a free-standing (100) film of 8 cation layers cut from tetragonal (P42/nmc) Hf0.5Zr0.5O2 (indexed on a 3.6 × 3.6 × 5.2 Å cell, Hf and Zr in alternate planes, 1×2 cell, bare) was studied in one-shot HSE06 on r²SCAN+rVV10 orbitals and geometries (remark: not checked against measurements; it may have no barrier to the lower form; only metastable; the k-mesh can miss a band edge), where its electron affinity (E_vac − bulk EC), higher-E_vac face equals 1.80 eV and its electron affinity (EA) based on the bulk conduction band edge, on the side where the vacuum level is lower equals 1.43 eV. Within r²SCAN, a Zn atom (bonded to 4 O at 1.92 to 2.02 Å) in amorphous Ga-Zn oxide (Ga:Zn = 1:2) (defect-free, quenched sample 7) (remark: such values missed their lab check; a learned potential made the glass) is found to have a ⁶⁷Zn NQCC (C_Q) of 22.6 MHz and a quadrupolar asymmetry of 0.83. Within r²SCAN+rVV10//rev-vdW-DF2, the reaction HCOOH* + F* → HCOO* + HF* on Ir(211) precovered with 12.8 F per nm² (surface cell area 1.09 nm²) (remark: not checked against measurements; the layer rearranges into a higher form than its reference, and a lower one may exist; an adsorbed state may be short-lived) is found to have a ΔrE for separately adsorbed species of -0.73 eV. Within DD-PBE0 on HSE06 geometries, Co on Ti's site in rutile TiO2 (P42/mnm) (charge -2, spin 3/2, about D2h symmetry, nucleus: Co with 6 O at 2.05 to 2.08 Å, part of the defect and with the most spin) (remark: transition-metal guests' couplings missed their lab check; the orbital term is left out, and may be large) is found to have an isotropic hyperfine coupling constant of ⁵⁹Co of -158 MHz and a ⁵⁹Co anisotropic HFCC T (A∥ = a_iso + 2T) of -24.7 MHz. Within r²SCAN ΔSCF on r²SCAN+rVV10 geometries, a surface O atom (bonded to O and 2 Zn; 2.2 Å below the adsorbate-free surface's top heavy atom; one of 2 alike) beside reacted F2 (split into 2 × F (on Zn)) on fluorinated wurtzite ZnO(10-10), with 11.9 F per nm² (coverage 0.75 per nm²) (remark: its lab check passed, but had no case like this; the surface is metastable, as it has a lower form; other products may be lower) is found to have an O 1s core-level shift excluding final-state screening, relative to the same line of the substrate of 0.86 eV. Within r²SCAN+rVV10, HCOOH on unpassivated, bare Pd(111) (non-dissociative adsorption, θ = 0.95 nm⁻²) is found to have a shortest O(adsorbate)-Pd(surface) bond length of 2.20 angstrom, a largest change in C-O bond length on adsorption of -0.038 angstrom, a largest change in O-H bond length on adsorption of 0.037 angstrom and a largest change in C-H bond length on adsorption of -0.003 angstrom. Within RPBE, tetragonal BaTiO3 (P4mm) (tetragonal perovskite, sheared along [100] on the (011) plane, otherwise stress-free) (remark: in r2SCAN the structure is unstable, or nearly so, even before it's strained; the structure may change to another form before the highest stress; past the peak, where the crystal may have given way) is found to have a true (Cauchy) shear stress when sheared by 11.8% of 5.80 GPa. A surface N atom (bonded to 3 Al, and to Si of the adsorbate; 0.2 Å above the adsorbate-free surface's top heavy atom) beside intact adsorbed SiH3(NMe2) on bare (10-10) face of AlN (adsorbate coverage of 1.08 per nm²) was studied in r²SCAN on r²SCAN+rVV10 geometries (remark: at best metastable, as a reacted form is lower), where its ground-state partial charge on N from Bader analysis equals -2.36 e and its Bader atomic charge q(N) in the core-hole final state, hole charge counted equals -1.77 e. a shorted capacitor of wurtzite AlN (0001) on Pt(111) and under Ti-ended TiN(111) (8 cation planes thick, fcc Pt and rock-salt TiN strained to fit the film, abrupt single-domain model, polarized away from the top interface) was studied in LDA on r²SCAN+rVV10 geometries (remark: not checked against measurements), where its out-of-plane electric field in the film (negative when opposite to the polarization) equals 6.4 MV/cm. Within r²SCAN+rVV10, 2H-stacked MoSe2 (P63/mmc) in which fluorine substitutes for 2.08% of the selenium atoms (impurity density 6.7×10²⁰ cm⁻³) (bulk layered crystal, periodic array of neutral dopants, at the undoped r2SCAN+rVV10 lattice, site symmetry m) (remark: not checked against measurements; another form is close in energy, and other methods may prefer it) is found to have a direction-averaged linear strain of the lattice at zero stress of -0.116 %, a lattice strain parallel to c on releasing the cell constraint of -0.021 %, a fractional change in lattice spacing normal to c if the supercell were relaxed of -0.164 %, a Δa/a per unit doping concentration of -1.73 Å^3 and a computed ΔEg from dopant-induced strain only of 0.002 eV. gaseous CNMe (name: methyl isocyanide) was studied in binary-encounter-Bethe (BEB) theory on G0W0 levels//ωB97X-D3(BJ) (remark: not checked against measurements), where its E(σ_max) for electron-impact ionization equals 80 eV. Within DD-PBE0 on HSE06 geometries, a substitutional cobalt impurity at the hafnium site in hafnon (HfSiO4) (charge 0, spin 5/2, about Cs symmetry, nucleus: Co with 6 O at 1.98 to 2.12 Å, part of the defect and with the most spin) (remark: not checked against measurements) is found to have a ⁵⁹Co nuclear quadrupole coupling constant of 197 MHz. A Zr atom (bonded to 5 O at 2.17 to 2.34 Å; bonded to the added O; 2.5 Å into the orthorhombic Hf0.5Zr0.5O2 from the electrode's outer plane that the polarization points towards) at interstitial O (1.4 Å outside the electrode's outer plane that the polarization points towards) in a stack of orthorhombic Hf0.5Zr0.5O2 between TiN(111) electrodes was studied in PBEsol ΔSCF on r²SCAN geometries (remark: atoms' shifts narrowly missed their lab check; one small model of the interface; the stack's own moments are left out; without the defect, a final state screened by an electron from the metal, up to 1 eV under the poorly screened one; a final state screened by an electron from the metal, up to 1 eV under the poorly screened one), where its Zr 3d BE shift vs. the same atom without the defect equals 0.30 eV, its Zr 3d core-level shift in the initial-state approximation, with respect to the same atom in the absence of the defect equals 0.27 eV and its final-state contribution to the Zr 3d core-level shift relative to the same atom without the defect equals 0.03 eV. anatase TiO2 co-doped with 1 Ga and 1 V on Ti sites per 16 formula units (most stable arrangement identified, P1 cell fully relaxed at 0 GPa, ideal anatase axis convention with a ≤ b) was studied in GGA-PBEsol (remark: the same calculation in r2SCAN+rVV10 missed its lab check; the cell is polar, so this may be a frozen ferroelectric's response), where its soft-mode frequency (E ∥ a) equals 244 cm-1, its b-axis soft-mode frequency equals 252 cm-1, its frequency of the soft mode polarized along c equals 312 cm-1, its fractional soft-mode contribution to ε_ion along a equals 0.50, its ratio of the soft-mode dielectric strength to the ionic permittivity along b equals 0.35 and its fractional soft-mode contribution to ε_ion along c equals 0.10. V_O near the a-SiO2/β-Ga2O3(-201) interface (within a-SiO2, 3.1 Å beyond interface 2, first shell of 2 Si) was studied in HSE (remark: one site in one model; one charge is only metastable; includes a wider rearrangement of the stack; its rebonding leaves an atom further out short of a bond; not converged with the cell's size; this method missed its lab check), where its (+2/+1) defect level above EV of β-Ga2O3 equals 4.48 eV, its transition level below conduction band of β-Ga2O3 (+2/+1) equals -0.28 eV, its thermodynamic charge-state transition energy (+2/+1) measured from the valence band top of amorphous SiO2 equals 4.93 eV and its thermodynamic transition level (+2/+1), energy below the conduction band minimum of amorphous SiO2 equals 2.54 eV. Within GGA-PBEsol, Ru36Mo24N40 as a non-crystalline solid (structure obtained by quenching the liquid) (remark: some light atoms bonded to each other; not fully relaxed; a learned potential made the glass) is found to have a ρ of 9.02 g/cc.